Calculated properties

- bare W(110), C atom (bonded to H, 2 C and Ru; one of 5 alike) of intact adsorbed RuCpEt(CO)2, coverage 0.88 per nm²: RPBE ΔSCF on r2SCAN+rVV10 geometries (remark: not checked against measurements; a charge-transfer final state, so the main line may lie higher) core-level C 1s binding-energy shift (relative to C bonded to H, 2 C and Ru in gaseous RuCpEt(CO)2, after adding the adsorbate-free surface's work function) -1.06 eV